DFT results

compound; symmetry; case; functional; result; expt.
ZrI₄O₁₂; P4/n; -; HSE06; computed electronic band gap Eg with SOC included 4.73 eV; -
Ta₄Ba₅S₁₅; C2/c; -; HSEsol; "computed electronic band gap Eg with SOC included 1.48 eV; density 5.52 g/cm^3; ΔE vs. competing phases 4 meV per atom"; -
UCs₂O₄; I4/mmm; gap: HSE06, wavelength: 589, thickness: 500; HSE06, changed by as much as spin-orbit coupling changes PBE's; computed electronic band gap Eg with SOC included 3.20 eV; -
tetragonal BiOBr; -; temperature: 300, carriers: electrons, doping: 19; r2SCAN's bands with HSE06's correction to the gap (with spin-orbit coupling); computed electronic band gap Eg with SOC included 2.70 eV; band gap = 2.8 eV (matlockite (PbFCl type), approximate)
Hf₁₁Ge₅O₃₂; P4̄; -; HSE06; "computed electronic band gap Eg with SOC included 6.06 eV; density 9.17 g/cm^3; ΔE vs. competing phases 19 meV per atom"; -
Au₂KCsCl₆; I4̄m2; -; HSEsol; "computed electronic band gap Eg with SOC included 1.36 eV; ΔE vs. competing phases 20 meV per atom"; -
Be4In5Ir3S16; P-1; -; r2SCANh; "computed electronic band gap Eg with SOC included 2.21 eV; ΔE vs. competing phases 15 meV per atom"; -
GaInMgTe₄; I4̄; gap: HSE06, wavelength: 589, thickness: 500; HSE06, changed by as much as spin-orbit coupling changes PBE's; computed electronic band gap Eg with SOC included 1.98 eV; -
IrAu₃I₆; P312; gap: HSE06, wavelength: 589, thickness: 500; HSE06, changed by as much as spin-orbit coupling changes PBE's; computed electronic band gap Eg with SOC included 2.10 eV; -
AlKTe₂; I4̄2d; -; HSEsol; "computed electronic band gap Eg with SOC included 2.84 eV; ΔE vs. competing phases 39 meV per atom"; -
Cs3Ag3Bi2; R-3m; gap: HSE06, wavelength: 589, thickness: 500; HSE06, changed by as much as spin-orbit coupling changes PBE's; computed electronic band gap Eg with SOC included 1.39 eV; -
Ta₈CdSr₃O₂₄; P3̄1m; -; HSE06; "computed electronic band gap Eg with SOC included 5.56 eV; density 7.24 g/cm^3; ΔE vs. competing phases 17 meV per atom"; -
AuAgLu₂Te₄; P2₁; gap: HSE06, wavelength: 589, thickness: 500; HSE06, changed by as much as spin-orbit coupling changes PBE's; computed electronic band gap Eg with SOC included 1.34 eV; -